Computed values

| compound | symmetry | system | functional | longest distance from Sn to its first shell of neighbours [Å] | mean transverse strain [%] |
|---|---|---|---|---|---|
| SnSiO4 | C2 | +1.5% uniaxial strain along [010] | DFT (PBE) | 1.980 | -0.291 |